formula  space group  case  observed  theory  result
LiScO2  I41/amd  -  -  DFT-r2SCAN  hole polaron level above the VBM 1.51 eV; self-trapped hole (STH) binding energy 0.428 eV
tetragonal WSi2  I4/mmm  -  bulk modulus 222 GPa  DFT-PBEsol  bulk modulus 234 GPa
Ca₆ZnHfB₆O₁₈  No. 148  treated as non-magnetic  -  DFT-r2SCAN  mass per unit volume 3.92 g/cm3; atomisation energy per atom 6.38 eV/atom
V5GeSi2  Fmmm  (151) surface  -  DFT-r2SCAN  surface energy 2.39 J/m²
neodymium iron oxide (NdFeO₃)  No. 62  (121) facet  -  r2SCAN+U+rVV10  surface energy 1.51 J/m²
Cu2MgIn2S5  I-42d  -  -  r2SCAN+rVV10  mass per unit volume 4.23 g/cm3; energy relative to the most stable decomposition products 19 meV atom⁻¹; atomisation energy per atom 3.90 eV/atom
L10 AlTi(101)  -  -  -  DFT-r2SCAN  workfunction 4.33 eV
alpha-Bi₂O₃  -  tin on the bismuth site (Sn_Bi)  -  the study of a defect (r2SCAN, against HSE06's band edges)  defect formation energy E_f (E_F at midgap, most favorable chemical potentials) 1.14 eV
barium strontium oxide (BaSr₄O₅)  No. 12  -  -  DFT-HSE06  ΔE_f -2.70 eV/atom
SmHO  No. 216  -  -  DFT-r2SCAN  mass per unit volume 6.92 g/cm3; energy relative to the most stable decomposition products -41 meV atom⁻¹
platinum silicide (Pt₅Si₂)  No. 15  (311) facet  -  DFT-r2SCAN  workfunction 5.32 eV
C3AsN3F8  C2/c  -  -  r2SCAN+rVV10  net magnetic moment μ 0.00 μB per atom